compound	system	theory	remark	surface energy [J/m²]
(-111) facet of monoclinic ZrO2 (space group P21/c)	with water at a chemical potential of -1.0 eV from a free molecule's energy at 0 K, lowest termination found	r2SCAN+rVV10	this method missed its lab check	1.01